Compound & Symmetry & Case & Functional & Fe contact hyperfine field B$_{c}$ [T] \\
\hline
FeIn$_{3}$Al$_{8}$Sb$_{12}$ & No. 1 & element: Fe & r2SCAN+rVV10, contact part & 3.1 \\